dried amorphous SiO2, with strained, exposed Si and 1.4 free OH per nm², reaction SiH3Me → SiH2Me* + H* (opening one of the surface's Si-O bonds; SiH3Me = methylsilane), 1.45 nm² cell / r2SCAN+rVV10 (remark: not checked against measurements; one patch of a glass that a learned potential made; the slab has a lower form) / energy change of reaction from isolated reactants to adsorbed products -1.80 eV
reaction Ru(Me-amd)2(CO)* → Ru(Me-amd)(CO)* + Me-amd* on Ru(0001), Me-amd: N,N'-dimethylacetamidinate / RPBE//rev-vdW-DF2 (remark: this method puts whole depositions too far uphill) / reaction energy for separately adsorbed reactants and products -1.02 eV